Q: What does DFT (PBEsol) give for Ca2MgS3 (space group P-3m1, #164)?
A: The wavenumber of the lowest-lying optical phonon at the Brillouin zone centre (negative if imaginary) is 128.2 cm⁻¹.

Task: estimate the r2SCAN+D3(BJ) result for P substituting for Se (3-fold site) in Bi10Se3 (space group R-3m) (1 in 12).
Answer: substitution energy 1.01 eV

Q: What does BEEF-vdW give for the (100) facet of La3Cu (space group Pnma, #62) (slab thickness = 7.0 Å)?
A: The average DOS within approximately ±0.2 eV of the Fermi level is 1.528 states/eV per atom.

Q: What does DFT (PBEsol) give for Mn8V3FeAl4 (space group Pm-3m, #221) (remark: doubtful)?
A: The average DOS within approximately ±0.4 eV of the Fermi level is 0.790 states/eV per atom, the spin polarization near the Fermi level is -50.70 %, the maximum spin magnetic moment on a single atom is 1.387 μB and the energy of mixing ΔE_mix (reference states: Mn2FeAl and Mn2VAl, both in space group Fm-3m) is -13.75 meV/atom.

Q: What does DFT (r2SCAN) give for a neutral W monovacancy (v_W) (site 2 of 2) in VW4Si10 (space group Fmmm, #69) (supercell of 45 atoms)?
A: The average displacement of first-nearest-neighbor atoms away from the defect site is -0.055 Å and the largest displacement magnitude among host-lattice atoms is 0.098 Å.

Q: What does MS-B86bl give for Zr2TiIr2In3 (space group Amm2, #38) (remark: doubtful: it includes the strain energy of another functional's geometry)?
A: The E_form is -0.62 eV per atom.

Task: estimate the HSEsol result for the (100) facet of Ba2Au2Sn (space group Immm, #71) (slab thickness = 7.1 Å).
Answer: computed energy band gap 0.00 eV

Q: What does hybrid DFT (HSE06) give for the (101) facet of MnIr2Al3 (space group P4/mmm, #123) (slab thickness = 11.2 Å)?
A: The work function Φ is 4.24 eV.

Task: estimate the r2SCAN+rVV10 result for the (110) surface of YLuS3 (space group Cmcm) (3.6 Å film).
Answer: valence band maximum below the vacuum level 5.69 eV

Task: estimate the hybrid DFT (HSE06) result for O incorporated on the C sublattice (O_C) in Hf3NbCN2 (space group I4mm, #107) (1 of 5 replaced).
Answer: average DOS within approximately ±0.4 eV of the Fermi level 0.336 states/eV per atom

Q: What does WC give for the (10-10) facet of Ti2Co3Ga (space group P-3m1, #164) (slab thickness = 10.6 Å)?
A: The net spin moment is 0.19 μB/atom.

Task: estimate the hybrid DFT (HSE06) result for the (010) facet of FePt3Ni4 (space group Immm, #71) (slab thickness = 9.4 Å).
Answer: computed energy band gap 0.00 eV